DFT results

Calculations on Ga₃AlN₂As₂ (Cmm2, #35) (-0.5% biaxial strain in the (001) plane) with LDA yield a DOS within ~0.2 eV of E_F of 0.142 states/eV per atom.
With EAM (force field), we obtain for Fe₂Pt₃AuNi₂ (Pmm2, #25) a lowest optical phonon frequency at Γ (imaginary shown as negative) of 76.94 cm-1.
Calculations on BaSrZr₂O₆ (P4/mmm, #123) with HSE06@PBE yield a theoretical energy band gap of 5.13 eV.
Calculations on ordered Hg₀.₅Zn₀.₅S (R3m, #160) (on the lattice of CdZnS2) with PBEsol yield a theoretical energy band gap of 0.39 eV.
With LDA, we obtain for Mg₂SnSiO₆ (R3, #146) (+3% uniaxial strain along [0001], other dimensions held) a CBM effective mass of 0.36 m₀.
With PBE, we obtain for an atomically thin sheet of SnZnPCl an enthalpy of formation of -0.16 eV/atom.
With PBE+D3(BJ), we obtain for AsGaSe₂Te (R3m, #160) a lattice constant a of 3.857 Å, a c of 27.42 Å, a volumetric mass density of 6.067 g cm⁻³ and a mean nearest-neighbor separation of 2.684 Å.
With PBE, we obtain for Heusler TiFe2Sn (Fm-3m) (+1% biaxial strain in the (001) plane) an elastic strain energy of 2.939 meV atom⁻¹ and a half-trace of the in-plane stress tensor (compression negative) of 3.549 GPa.
Calculations on Sr₂ZrNbO₆ (P4/mmm, #123) with LDA yield an enthalpy of formation of -3.45 eV/atom.
Calculations on ordered ZnSe₀.₅Te₀.₅ (R3m, #160) (+1.5% biaxial strain in the (0001) plane) with PBEsol yield a strain perpendicular to the (0001) plane of -0.932 %.
Calculations on GeIn₂S₂Te₂ (I-4m2, #119) with PBEsol yield a V/N of 24.7 Å3/atom.
Calculations on ordered In₀.₅Sc₀.₅N (P3m1, #156) (+2% uniaxial strain along [1-100]) with PBEsol yield a CBM effective mass of 0.19 m₀.